First-principles data

Crystal	Case	Method	Remark	Interplanar spacing across the van der Waals gap between layers 1 and 2 from the bottom [angstrom]	Interplanar spacing across the van der Waals gap between layers 2 and 3 from the bottom [angstrom]	Interplanar spacing across the van der Waals gap between layers 3 and 4 from the bottom [angstrom]	Interplanar spacing across the van der Waals gap between layers 4 and 5 from the bottom [angstrom]	Interplanar spacing across the van der Waals gap between layers 5 and 6 from the bottom [angstrom]
6-layer stack of BN in Ab Ca Bc Ca Ab Bc stacking	stacking order: bottom → top, anions: uppercase	optB86b-vdW	not checked against measurements	3.258	3.247	3.246	3.250	3.258